First-principles data

LDA gives a neutral Si monovacancy (VSi) (site 5 of 8) in rhombohedral GeSi4 (No. 160) (30-atom supercell, Si-rich conditions) (remark: doubtful: it includes the strain energy of another functional's geometry) a ΔEf of 4.0 eV. PET-OMat-S (machine-learned potential) predicts that the (100) surface of InBi (P4/nmm) (12.4 Å film) has a specific surface energy of 0.3 J/m2. rigid-ion Morse (force field) predicts that MgZnSn2O6 (R3) has a compression modulus of 149 GPa. GGA-PBE gives a neutral Zn monovacancy (VZn) (site 2 of 3) in monoclinic magnesium zinc oxide (MgZnO2) (No. 8) (periodic cell with 36 atoms) an average nearest-neighbor outward relaxation at the defect site of 0.253 angstrom and a largest displacement magnitude among host-lattice atoms of 0.377 angstrom.